Calculated properties

At the DFT-r2SCAN level, an O atom (bonded to 2 In, 1 Ga and 1 Zn at 1.85 to 2.24 Å) in InGaZnO4 in a low-density amorphous state at 5.53 g/cm³ (defect-free, quenched sample 7) (remark: such values missed their lab check; a learned potential made the glass) shows a nuclear quadrupole coupling constant C_Q of ¹⁷O of 3.46 MHz and a η_Q of 0.68.